DFT results

zircon (ZrSiO4), Pt interstitial defect; r2SCAN; nearest-neighbor Pt-Si distance (charge state -3) 2.21 angstrom; nearest-neighbor Pt-Si distance (charge state -4) 2.33 angstrom
HfSiO4 [I41/amd], Pt interstitial defect; r2SCAN; nearest-neighbor Pt-Si distance (charge state -4) 2.32 angstrom